Computed values

GGA-PBEsol predicts that the rhombohedral Fe₂CoNi₄(112̄0) surface in R3m (3.7 Å thick layer) has a density of states within about 0.2 eV of the Fermi level of 1.330 states/eV per atom, a spin polarisation near the Fermi level of -75.85 % and a largest spin moment on one atom of 2.910 μB.
r²SCAN predicts that a (101̄0) surface slab of SmCd₂ (roughly 9 Å in thickness, outermost Cd sites occupied by In) has a density of states within about 0.2 eV of the Fermi level of 1.674 states/eV per atom, a spin polarisation near the Fermi level of 51.69 % and a largest spin moment on one atom of 5.535 μB.
r2SCAN+SOC gives hexagonal ordered Sc₂Ga₀.₅Al₀.₅N in P6̄m2 a density of states within about 0.2 eV of the Fermi level of 0.522 states/eV per atom.
HSE predicts that the tetragonal Y₂Zn₂Al(100) surface in P4/mbm (6.9 Å thick layer) has a density of states within about 0.2 eV of the Fermi level of 0.689 states/eV per atom.
r2SCAN+SOC predicts that the (010) surface of Y5HfP6 in C2/m (11.7 Å film) has a density of states within about 0.2 eV of the Fermi level of 0.208 states/eV per atom.
r2SCAN+D3(BJ)-ATM gives the tetragonal ZnAl₃(110) surface in P4/mmm (8.0 Å thick layer) a density of states within about 0.2 eV of the Fermi level of 0.413 states/eV per atom.
GGA-PBEsol predicts that the tetragonal Ba₂Sc₂Sb₂P(100) surface in I4/mmm (9.8 Å thick layer) has a density of states within about 0.2 eV of the Fermi level of 0.857 states/eV per atom.
r2SCAN+SOC predicts that the tetragonal YCu₄Zn₂(100) surface in I4/mmm (15.9 Å thick layer) has a density of states within about 0.2 eV of the Fermi level of 0.392 states/eV per atom.
LDA (VWN) predicts that the (0001) surface of Pd3Cu in P63/mmc (8.9 Å film) has a density of states within about 0.2 eV of the Fermi level of 1.285 states/eV per atom.
OFR2 gives orthorhombic YB in Cmcm a density of states within about 0.2 eV of the Fermi level of 0.661 states/eV per atom and a mean Fermi velocity of 4.246 10⁵ m/s.
r²SCAN gives tetragonal Sc₃RhGa₂ in P4/mmm a density of states within about 0.2 eV of the Fermi level of 0.470 states/eV per atom.
GGA-PBEsol gives a (101̄0) surface slab of Pd₆InBi₂ (thickness: approx. 13 Å, indexing: ordered cell, substitution: Ni for outermost Pd) a density of states within about 0.2 eV of the Fermi level of 0.528 states/eV per atom.